HSE06@PBE predicts that the (100) orthorhombic Ga5NP4 surface (Imm2) (slab thickness = 7.4 Å) has a calculated lowest direct bandgap of 2.362 eV.
HSE03 predicts that Ag substituting for Mg in Ca5Mg (P-6m2) (1 in 4) has a density of states within about 0.4 eV of the Fermi energy of 0.942 states/eV per atom.
DFT (r2SCAN) predicts that a Na dopant on a Fe site in epsilon-iron monosilicide (substituted fraction x = 1/16) (remark: doubtful: the cells may be in different spin or electronic states, so their differences needn't come from the stated change) has a relative variation of the volume per atom of 4.703 %.
N12 predicts that a Ti dopant on an In site in hexagonal AlGaInN3 (P63mc) (substituted fraction x = 1/8) (remark: doubtful: it includes the strain energy of another functional's geometry) has a ΔE_sub of -2.6 eV.
hybrid DFT (HSE06) gives the (010) surface of BaSr2FeO5 (Immm) (11.7 Å film) (remark: doubtful) a vacuum work function of 4.4 eV.
r2SCAN+rVV10 predicts that neutral antisite Si on the C sublattice in triclinic SnSi6C (P1) (32 atoms per supercell, pure elements as reference) (remark: doubtful: it includes the strain energy of another functional's geometry) has an energy of formation of -0.9 eV.
HISS predicts that the (110) cubic Mn2WSi surface (Fm-3m) (slab thickness = 8.1 Å) has a magnetization M of 0.6 Bohr magnetons per atom.
BEEF-vdW gives 1T-vanadium diselenide (remark: doubtful: it relaxed to a cell whose proportions differ from the given one's by over 8%) a volume of 22 Å³/atom.
r2SCAN-L predicts that a neutral native Ba interstitial in trigonal PdIrBaO6 (P312) (27 atoms per supercell, pure elements as reference) (remark: doubtful: it includes the strain energy of another functional's geometry) has an energy of formation of -3.8 eV.
MACE-MPA-0 (machine-learned potential) gives the (001) monoclinic In2Te surface (C2/m) (slab thickness = 12.4 Å) (remark: doubtful: the cells may differ in a second way, such as a distortion that only some of them made, so their differences needn't come from the stated change) a surface energy σ of 0.0 J m⁻².
DFT (PBEsol) gives Sn2Pb2GeSTe4 (Imm2) a photon energy at which the absorption coefficient reaches 10 μm⁻¹ of 0.849 eV, a R at 589 nm of 67.97 %, a n at 589 nm of 4.007, an absorption index k at 589 nm of 4.998, a n at 193 nm of 1.164 and an absorption index k at 193 nm of 1.880.
hybrid DFT (HSE06) predicts that the (11-20) surface of Hf2ZnC (R-3m) (6.5 Å film) has a vacuum work function of 3.3 eV.
DFT (LDA) gives a sheet of monoclinic WNbTe4 (Cm) (2L) a vacuum work function of 5.3 eV.
DFT (PBEsol) gives a N dopant on a C site (site 2 of 3) in monoclinic Ti6C5F (C2/m) (substituted fraction x = 1/20) a ΔE_sub of -2.1 eV.
DFT (PBEsol) predicts that the (10-10) surface of Y3IrAg2 (P-3m1) (12.8 Å film) has a surface energy σ of 1.2 J m⁻².
r2SCAN+D3(BJ) gives the (100) tetragonal NbTa2O6 surface (P42/mnm) (slab thickness = 9.9 Å) a calculated band gap of 0.4 eV.